Computed values

Q: What does r²SCAN give for ZrSiS4 [R-3m, #166]?
A: The atomic volume is 18 A^3/atom.